Calculations on Ga1 O5 S1 Sb1 Zn2 in P1, no. 1 with PBEsol (remark: without LO-TO splitting) yield an ω_max(Γ) of 637 1/cm.